Calculated properties

At the r²SCAN+rVV10 level, K5InSe4 (Pbca) shows a formation energy of -1.22 eV per atom.

At the r²SCAN+rVV10 level, trigonal NaLiIn2Se2S2 (No. 164) shows a formation energy of -1.03 eV per atom.

According to r²SCAN+rVV10, Li2HgTe2 (Fdd2) has a formation energy of -0.70 eV per atom.

According to r²SCAN, triclinic La4O4(Se2)(SeO3) (No. 2) has a formation energy of -2.76 eV per atom.

According to r²SCAN+rVV10, tetragonal Tl2BaSnSe4 (No. 114) has a formation energy of -0.97 eV per atom.

According to r²SCAN, tetragonal GaSnNbO6 (No. 82) has a formation energy of -2.29 eV per atom.

At the HSE06+D3 level, rhombohedral As2Te (No. 148) shows a formation energy of 0.19 eV per atom.

At the GGA-PBEsol level, In3S4 (P3m1) shows a formation energy of -0.56 eV per atom.